| Compound | Symmetry | Case | Functional | Remark | Result |
|---|---|---|---|---|---|
| CH3C adsorbed on Rh(111) precovered with 6.0 CH3C per nm² | - | 1.01 nm² cell | optB88-vdW//rev-vdW-DF2 | the same calculation in rev-vdW-DF2 missed its lab check on clean surfaces | reaction energy of formation from gaseous CH₄ and gaseous H₂ 1.24 eV; adsorption energy relative to that on the clean surface (positive = destabilized) 0.35 eV |
| bcc-Mo(110)/B1-TiC(001)/bcc-Mo(110) trilayer with 4 atomic layers of TiC | - | stacking sequence from the bottom, 7:5:7 surface-cell match, coherency strain at most 2%, relative azimuthal rotation of close-packed rows between neighbours 9° then 9° | PBEsol + Landauer transport | the same calculation in r2SCAN missed its lab check on sharp joins of pure metals; an idealized interface | specific resistance 3.49 fΩ m²; mean electron reflection probability 80.9 %; Landauer conductance per unit cross-sectional area 0.2320 ×10¹⁵ S/m² |
| amorphous phase of InGaZnO₄ (3 K/ps quench) | - | Zn atom (bonded to 5 O; to 4 O without the defect; 3.97 Å from the defect) at an O vacancy holding one H (charge +1; as H on metal; the missing O was bonded to 1 In, 1 Ga and 2 Zn; nearest metals Zn at 1.7 Å, Zn at 1.8 Å, Ga at 2.1 Å, In at 3.0 Å and Zn at 3.2 Å) | DFT (r2SCAN) | such values missed their lab check; a learned potential made the glass; includes a lasting rearrangement of the glass | ⁶⁷Zn quadrupole coupling C_Q (eQV_zz/h) -23.5 MHz; EFG asymmetry parameter η 0.46 |
| the aqueous cleavage of the Si-N bond of SiF3-NHSiH3 (a cluster model of silicon nitride) by H3PO4 with H3O⁺ | - | 3 further explicit waters, etchant at 1 mol/L, its parts already together, associative path | ωB97M-V/SMD//B3LYP-D4 | this method missed its lab check; the change with temperature is unreliable; ωB97M-V's Si-N barriers are far below those from measured etch rates | Gibbs free energy barrier at 80 °C (largest rise from the reactants or any preceding minimum) 52.9 kJ mol⁻¹; log10 of the reaction rate per bond in 1/s from the Eyring equation at 80 °C with the preassociated etchant complex at 1 M 5.0; Gibbs free energy barrier at 160 °C (largest rise from the reactants or any preceding minimum) 60.6 kJ mol⁻¹; log10 of the reaction rate per bond in 1/s from the Eyring equation at 160 °C with the preassociated etchant complex at 1 M 5.6 |
| 4H-SiC | P63mc | N on C's site next to a vacancy of C, 4H polytype, charge -1, Cs symmetry, atom: the defect's N, with 3 Si as neighbours | HSE06 at r2SCAN's lattice | - | Einstein frequency along the stiffest axis (all other atoms fixed) 726 cm-1 |
| Ru(CH₂CHCHCHCHCH)(CO)₃ (with cyclic CH₂CHCHCHCHCH) adsorbed on the Ru(0001) slab | - | - | rev-vdW-DF2 | some starts fell apart, so it may be short-lived | Bader net charge Q_ads -1.20 e; adsorption-induced work function shift Δφ for a surface area of 1.59 nm² per adsorbate -0.38 eV; highest harmonic vibrational frequency of the adsorbate 3070 cm-1 |
| monoclinic ordered Hf₀.₅Zr₀.₅O₂ | Pc, no. 7 | Ti at the Hf position, polar orthorhombic phase, Hf and Zr in alternate (001) planes, charge -2, spin 1, about C1 symmetry, nucleus: Ti with 7 O at 2.15 to 2.41 Å, part of the defect and with the most spin | DD-PBE0 on HSE06 geometries | not checked against measurements | ⁴⁷Ti QCC -24.5 MHz |
| Ti(NH₂)Br₃* on N/Ti-terminated TiN(100) | - | - | rev-vdW-DF2 | this method missed its lab check | reaction energy to form it from solid titanium and gaseous HBr, NH₃ and H₂ -8.04 eV |
| amorphous InGaZnO_x (In/Ga/Zn molar ratio 1/4/1) | - | O atom (bonded to 1 In and 3 Ga at 1.87 to 2.56 Å), pristine structure from quench run 1 | LAK on r2SCAN geometries | such values missed their lab check; a learned potential made the glass | NQCC C_Q for ¹⁷O -2.05 MHz |
| clean Ir(111) | - | N atom (in CH3N; bonded to C, and to 3 Ir of the surface) of the adsorbed product of the step NMe2* → NMe* + CH3* (earlier: NMe2 is adsorbed alone), areal coverage of 0.98 per square nanometer | PBEsol ΔSCF on r2SCAN+rVV10 geometries | its lab check passed, but had no case like this; the product may have lower forms | N 1s BE (vs. EF, one-point calibration to experiment) 398.49 eV |
| reaction MoH2Cp2(g) + 2 SiH2I2(g) → MoSi2(s) + CpH(g) + 5/2 C2H2(g) + 5/2 H2(g) + 4 I(g) | - | - | r2SCAN+rVV10//rev-vdW-DF2 | this method missed its lab check, putting depositions too far uphill | ΔEel for the reaction 11.20 eV; reaction free energy at 200 °C with each gas at 1 bar 6.78 eV; reaction free energy at 300 °C with each gas at 1 bar 5.91 eV; reaction free energy at 400 °C with each gas at 1 bar 5.04 eV |
| SiO₂ in the amorphous state | - | one H2O molecule, one amorphous cell, at the diffusion path's bottleneck, nearest atom 2.11 Å from its center in the gas-free matrix, minimum penetrant–matrix distance H–O 1.79 Å | r2SCAN+rVV10 | a learned potential made the glass | length of the diffusive jump over the energy barrier 1.1 Å; Δr_max of the glass atoms (initial to final state of the jump) 0.5 Å; single-hop migration barrier from the shallower site (coarser settings) 0.02 eV; single-hop migration barrier from the deeper site (coarser settings) 0.07 eV |
| intermediate in the aqueous oxidation of the Si-H bond of SiH-H on an edge of a ten-atom cage cut from silicon and capped with H, as on a (100) face (a cluster model of silicon) by HO2⁻ | - | 3 further explicit waters, etchant at 1 mol/L, multistep oxidation; at this point: adduct | B3LYP-D4/C-PCM | - | interatomic distance r(Si-H) for the bond to the departing group 1.494 Å; new-bond length d(Si–O) 1.859 Å; angle between the newly formed bond and the leaving-group bond 92 degrees |
| the gas-phase reaction SbEt → Sb + Et | - | - | a collision-limit estimate on PBE0-D3(BJ) | not checked against measurements | upper limit of log10 k∞ (k∞ in s⁻¹) at 200 °C -4.4; upper limit of log10 k∞ (k∞ in s⁻¹) at 300 °C -0.8; upper limit of log10 k∞ (k∞ in s⁻¹) at 400 °C 1.8 |
| polar orthorhombic (Pca21) ZrO2 with Ce on 9.38% of the cation sites | - | stress-free, one quasi-random Zr29Ce3O64 cell, single domain, axis 1 the long one and 3 along the polarization as counted from fluorite | hybrid DFT (HSE06) | not checked against measurements | stiffness coefficient C44 84 GPa; stiffness coefficient C55 73 GPa; stiffness coefficient C66 110 GPa |
| Ge(111)-Cl surface | - | reaction SiCl2(g) + Cl* → SiCl3* (insertion in a surface bond) at a surface Ge atom, 1.25 nm² supercell | r2SCAN+rVV10 | not checked against measurements | Ea from the adsorbed state 0.43 eV; transition-state energy relative to the separated reactants 0.15 eV; reverse barrier 1.84 eV; overall activation energy, largest rise from any state to a later one 0.43 eV |
| substitutional Cl on the O site in amorphous Ga-Zn-O (Ga:Zn = 1:5) | - | site: O, original coordination: 4 Zn (1.90, 1.95, 1.99, 2.06 Å) | DFT (r2SCAN) | a learned potential made the glass; not checked against measurements; one site in one model; in a larger cell the conduction band may take its electrons; includes a lasting rearrangement of the glass | trap depth Ec − Et (+1/−1) -0.76 eV |
| wz-ZnO with a cation-site Ca concentration of 8.33% | - | (0001) film, +1% biaxial strain, one Zn₄₄Ca₄O₄₈ SQS, single-domain | r2SCAN+rVV10 | not checked against measurements | stiffness coefficient C11 197 GPa; stiffness coefficient C12 126 GPa; stiffness coefficient C13 110 GPa; stiffness coefficient C33 167 GPa; stiffness coefficient C44 38 GPa |
| indium-doped o-HfO₂ (Pbcn), dopant content 6.25% of cation sites, compensating oxygen-vacancy content 1.56% of oxygen sites | - | cell and ions relaxed to zero stress, single Hf₃₀In₂O₆₃ SQS cell | r2SCAN+rVV10 | - | crystal volume per cation-sublattice site 36.47 Å³ |
| TiO₂ with a rutile-type crystal structure | - | (101) film coherently strained to WO₂, space group P1, axes of the ideal rutile cell, single domain at 0 K and constant strain | DFT (LDA) | the same calculation in r2SCAN+rVV10 missed its lab check; undoped rutile TiO2 comes out much too soft | smallest principal static dielectric constant εs,min 66.0; second-largest principal static dielectric constant 92.9; maximum principal static relative permittivity 192 |
| gas-phase dissociative ionization e⁻ + iPrCpH → iPrCp + H⁺ + 2 e⁻ | - | parent molecule: 1-isopropylcyclopentadiene | PBE0-D3(BJ)//ωB97X-D3(BJ) | - | thermochemical onset at 0 K 16.91 eV |
| AlB2-type vanadium diboride | P6/mmm, no. 191 | J ∥ [0001] on (11-20), single crystal, Fuchs-Sondheimer-type diffuse surfaces with p = 0 | r2SCAN + a Boltzmann size-effect model | not checked against measurements; its bulk resistivity comes from a calculation that missed its lab check | square-wire resistivity at 295 K and 5 nm linewidth 18.1 μΩ cm; square-wire resistivity at 295 K and 10 nm linewidth 12.1 μΩ cm; square-wire resistivity at 295 K and 20 nm linewidth 9.11 μΩ cm |
| the hcp Ru(0001) / B20 PtAl(001) junction | - | listed from the bottom up, matched at 15:4 surface cells, strained by up to 1%, each crystal's close-packed rows turned from the last one's by 7° | DFT (r2SCAN) | an idealized interface | interlayer separation at the Ru/PtAl interface, Ru underneath 2.51 Å; shortest interfacial Ru–Al bond length, lower Ru to upper PtAl 2.44 Å; shortest interfacial Ru–Pt bond length, lower Ru to upper PtAl 2.51 Å |
| amorphous Al₂O₃ with 7.2 OH per 100 Å² of surface | - | reaction O-H* + Ru(EtCp)2 → O-Ru(EtCp)* + EtCpH (Ru(EtCp)2 = bis(ethylcyclopentadienyl)ruthenium) at a full inhibitor layer of (dimethylamino)trimethylsilane (bound by SiMe3(NMe2) + H* → SiC3H9* + C2H7N; 2.7 per nm²), less one molecule per cell,, lateral cell area 1.11 nm², under 10 Pa of gas | transition-state theory on ωB97M-V//r2SCAN+rVV10 | not checked against measurements; an unconfirmed saddle; one patch of a glass that a learned potential made; the slab has a lower form; with estimated vibrations | Arrhenius activation energy of the reaction from the adsorbed state at 250 °C 3.19 eV; log10 k_fwd (k_fwd in s⁻¹, adsorbed reactant) at 250 °C -18.8; log kb (base 10, backward reaction, s⁻¹) at 250 °C -0.3; log10 of the fraction of impinging molecules that react at 250 °C -27.8 |
| amorphous ternary oxide containing gallium and zinc in a mole ratio of 5 to 1 | - | O atom (bonded to 2 Ga; 3.99 Å from the defect) at an O vacancy holding one H (charge -1; as H on metal; the missing O was bonded to 2 Ga and 2 Zn; nearest metals Ga at 1.4 Å, Ga at 1.7 Å, Ga at 2.1 Å, Ga at 3.0 Å and Ga at 3.6 Å) | LAK on r2SCAN geometries | such values missed their lab check; a learned potential made the glass; metals trap two of the electrons, and in HSE06 such forms are almost never as stable as charge +1 | NQCC C_Q for ¹⁷O 5.47 MHz |
| amorphous InGaZnO_x (In/Ga/Zn molar ratio 1/1/4) | - | Zn atom (bonded to 5 O; to 4 O without the defect; 2.50 Å from the defect) at an O vacancy holding two H (charge +2; as one H on metal and a hydroxyl; the missing O was bonded to 4 Zn; nearest metals Zn at 2.0 Å, Zn at 2.3 Å, Zn at 2.3 Å, Zn at 2.3 Å and Zn at 3.5 Å) | LAK on r2SCAN geometries | such values missed their lab check; a learned potential made the glass | ⁶⁷Zn quadrupole coupling C_Q (eQV_zz/h) -13.7 MHz |
| otherwise clean GaAs(001) with the β2(2×4) reconstruction | - | reaction Ga(CH3)2* → GaCH3* + CH3* (decomposition of an adsorbed fragment; the group's CH3 moves to a surface Ga atom that is two bonds from its site, and its Ga atom bonds to a surface As atom that is bonded to its site) at a threefold atom at the trench's edge and the dimer atom that it bears (Ga-CH3 and As-Ga(CH3)2), 2.55 nm² supercell | ωB97M-V//r2SCAN+rVV10 | r2SCAN+rVV10 missed its lab check on barriers; the surface rearranged as it relaxed | activation barrier 1.30 eV; reverse barrier 0.90 eV |
| homogeneous gas-phase silylation step PtCl₂(CO)₂ + SiH₄ → Pt(SiH₃)Cl(CO)₂ + HCl | - | - | PW6B95-D3(BJ)//ωB97X-D3(BJ) | not checked against measurements | enthalpy change at 298 K from the separated reactants to the singlet activated complex of step 1 of 2 108.0 kJ mol⁻¹ |
| an O vacancy holding one H in amorphous In-Ga-Zn oxide (In:Ga:Zn = 2:1:2) | - | charge 0, with H bonded to Zn at 1.64 Å, Zn at 1.80 Å, and 2.85 Å from the nearest O | DFT (r2SCAN) | a learned potential made the glass | Bader charge of H -0.41 e |
| single interstitial Na atom in a-CaMgSi₂O₆ | - | total charge +1, sample mean over the set of cells | r2SCAN+rVV10 on r2SCAN geometries | not checked against measurements; a learned potential made the glass | Em for migration 10 Å away from the lowest-energy site 1.87 eV |
| slab model of the monoclinic ZrO₂ (-111) surface (P21/c, free-standing, 6 cation layers) | - | clean surface | r2SCAN+rVV10 | not checked against measurements | interlayer spacing between cation layers 1 and 2 (numbered from the surface, averaged over both faces) 3.175 Å; interlayer spacing between cation layers 2 and 3 (numbered from the surface, averaged over both faces) 3.166 Å; interlayer spacing between cation layers 3 and 4 (numbered from the surface, averaged over both faces) 3.167 Å |
| an isolated pair of neutral O and Hg atoms | - | lowest electronic state found, relative to the separate atoms | scalar-relativistic ωB97M-V | not checked against measurements | interatomic potential at 0.2 Å 10009.0 eV; interatomic potential at 0.25 Å 6207.6 eV; interatomic potential at 0.3 Å 4014.1 eV; interatomic potential at 0.35 Å 2694.1 eV; interatomic potential at 0.4 Å 1880.6 eV; interatomic potential at 0.45 Å 1352.3 eV |